At the r2SCAN+D4 level, Rb2InGaH4 in Amm2 shows an average electron effective mass of 0.13 m_0.

At the AM05 level, TiTaMnIr in F-43m shows a net magnetic moment μ of 0.06 μB/atom.